At the r2SCAN+rVV10 level, I₂PdPo [P2₁/m] shows a states at Fermi level with spin-orbit coupling of 0.018 per eV per atom. At the r²SCAN level, CoIrSi₄Y₂ [Amm2] shows a mean Bader basin volume (Y) of 14.8 Å³, a mean Bader basin volume (Co) of 15.2 Å³, a mean Bader basin volume (Ir) of 25.3 Å³ and a mean Bader basin volume (Si) of 16.4 Å³. According to r²SCAN, CoFe₂Pt [P4/mmm] has a volume of 13 Å³/atom. At the r²SCAN level, Ca₃Ru₄Sn₄ [I-43m] shows a unscreened plasma energy of free electrons of 2.20 eV, a lowest plasmon of 12.02 eV, a plasmonic quality −ε1/ε2 at 633 nm of 0.07, a sunlight absorbed by an opaque piece of 49 %, a daylight through a 10 nm film of 37 % and a mean interband ε2 from 800 to 2500 nm of 30.